DFT results

Compound	Symmetry	Case	Method	Remark	Result
AuCsCu11O16Sr3	C2/m, monoclinic	-	HSE06 hybrid DFT	the magnetic order is undecided	net magnetic moment 0.00 μB per atom
KHf7NbC2N8	Pm	-	r2SCAN meta-GGA	-	formation energy -1.56 eV per atom
HgMo2Te4	P-3m1, trigonal	-	HSE06 hybrid DFT	-	computed least direct gap 1.26 eV; computed band gap with spin-orbit coupling 1.04 eV
FeCoNi2Rh3Zn3	R3m	-	r2SCAN meta-GGA	-	largest atomic moment 3.36 μB; magnetisation 0.71 T; size of the spin polarisation at Fermi level 64 %; lead of parallel spins over the best other order 10.3 meV per magnetic atom
MnNbO5	P4/n	-	r2SCAN+rVV10	-	bulk modulus 56 GPa
SnSrTe2	P4/mmm, tetragonal	(114) surface	r2SCAN meta-GGA	-	surface energy 0.34 J/m²
CsSb6Te6Ti9	P-31m, trigonal	-	r2SCAN+rVV10	-	mean surface energy of the equilibrium shape 0.41 J/m²; share of the equilibrium shape on its main form of face 60 %; flatness of the equilibrium shape 3.1; elongation of the equilibrium shape 1; formation energy of a 5 nm particle -0.610 eV per atom
CaTiN2	Cmc21	-	r2SCAN meta-GGA	-	density 3.49 g/cm³; energy above competing phases 34 meV/atom; cohesive energy 5.69 eV/atom
Co7Mo8O48PdSr16	P1, triclinic	-	r2SCAN+U	-	formation energy -2.46 eV per atom
MnHfMoO7	P-3	(0001) surface	HSE06, as a correction to r2SCAN+U+rVV10	-	ionisation energy by HSE06 10.14 eV; electron affinity by HSE06 at the most stable face 6.45 eV
Ge3S2Se	Pnma, orthorhombic	-	r2SCAN+rVV10	-	bulk modulus 30 GPa
As2GeO7	P21/c, monoclinic	-	r2SCAN meta-GGA	-	density 3.69 g/cm³; energy above competing phases 54 meV/atom; cohesive energy 4.26 eV/atom
Al3O4(OH)	C2	-	HSE06 hybrid DFT	-	computed band gap 7.78 eV
C4Nb6Sn3	P-31m, trigonal	(0001) surface	r2SCAN+rVV10	-	surface energy 0.58 J/m²
Ge4Ta5	I4/m, tetragonal	-	r2SCAN meta-GGA	-	formation energy -0.11 eV per atom
Li5MgSbSe2	Imm2, orthorhombic	-	HSE06 hybrid DFT	-	computed least direct gap 2.12 eV; computed band gap with spin-orbit coupling 2.09 eV